DFT results

formula; system; functional; remark; initial-state part of BE(O 1s) − BE(substrate O 1s) [eV]
hydroxylated hexagonal La2O3(0001) (10.0 OH/nm²); "surface O atom (bonded to 2 La, and to Zr of the adsorbate; 0.2 Å below the adsorbate-free surface's top heavy atom; one of 2 alike) beside the adsorbed product of the step O-H* + O-Zr(NEtMe)3* → (O)2Zr(NEtMe)2* + HNEtMe (earlier: Zr(NEtMe)4 binds at O-H and loses NEtMe as HNEtMe), at a coverage of 0.83/nm²"; r2SCAN ΔSCF on r2SCAN+rVV10 geometries; "its lab check passed, but had no case like this; one of several forms of this termination; the surface is metastable, as it has a lower form; the substrate's O line converged slowly; the product may have lower forms"; 0.14